DFT results

Cs₃Eu(AsO₄)₂ (P2₁/m) | r²SCAN | theoretical direct band gap 0.68 eV
Ca₆Fe₂Sn₇ (C2/m) | r²SCAN | density of electronic states at εF 0.31 per eV per atom
Mg₃Au₄In₇ (C2/m) | r²SCAN (remark: metallic, and in good metals electrons carry most of the heat) | ratio of bulk modulus to shear modulus 4.19 | longitudinal sound velocity 2.96 km s⁻¹ | vt 1.26 km s⁻¹ | Debye sound velocity vD 1.42 km s⁻¹ | Debye temperature 150 K | lower limit of lattice thermal conductivity 0.38 W/m·K
KNaHfF₆ (P-31c) | r²SCAN | spin-orbit-corrected cohesive energy E_coh 5.12 eV/atom